{"formula": "bilayer with PbBi2Te4 on top of BiTeBr", "xc": "HSE06 with a spin-orbit shift", "remark": "unreliable, as it has next to no gap", "computed band gap Eg of BiTeBr [eV]": 1.226, "computed band gap Eg of PbBi2Te4 [eV]": 0.449}
{"formula": "bilayer with PbI2 on top of ZrNI", "xc": "HSE06 with a spin-orbit shift", "computed band gap Eg of ZrNI [eV]": 1.168, "computed band gap Eg of PbI2 [eV]": 2.450}
{"formula": "bilayer with PbBi2Te4 on top of PtSTe", "xc": "HSE06 with a spin-orbit shift", "remark": "unreliable, as it has next to no gap", "computed band gap Eg of PtSTe [eV]": 1.230, "computed band gap Eg of PbBi2Te4 [eV]": 0.449}
{"formula": "bilayer with PbI2 on top of SnS", "xc": "HSE06 with a spin-orbit shift", "computed band gap Eg of SnS [eV]": 2.126, "computed band gap Eg of PbI2 [eV]": 2.450}
{"formula": "bilayer with Bi2Te2S on top of In2Se3-tet", "xc": "HSE06 with a spin-orbit shift", "computed band gap Eg of In2Se3-tet [eV]": 1.504, "computed band gap Eg of Bi2Te2S [eV]": 0.576}
{"formula": "Bi2Te3 on MoS2", "xc": "HSE06 with a spin-orbit shift", "computed band gap Eg of MoS2 [eV]": 2.074, "computed band gap Eg of Bi2Te3 [eV]": 0.439}
{"formula": "BiTeBr on PbI2", "xc": "HSE06 with a spin-orbit shift", "computed band gap Eg of PbI2 [eV]": 2.450, "computed band gap Eg of BiTeBr [eV]": 1.226}
{"formula": "bilayer with PbI2 on top of HfS2", "xc": "HSE06 with a spin-orbit shift", "computed band gap Eg of HfS2 [eV]": 2.007, "computed band gap Eg of PbI2 [eV]": 2.450}
{"formula": "bilayer with WTeSe on top of BiTeI", "xc": "HSE06 with a spin-orbit shift", "remark": "unreliable, as it has next to no gap", "computed band gap Eg of BiTeI [eV]": 0.974, "computed band gap Eg of WTeSe [eV]": 1.493}
{"formula": "bilayer with GaSe on top of Bi2Te2S", "xc": "HSE06 with a spin-orbit shift", "computed band gap Eg of Bi2Te2S [eV]": 0.576, "computed band gap Eg of GaSe [eV]": 2.983}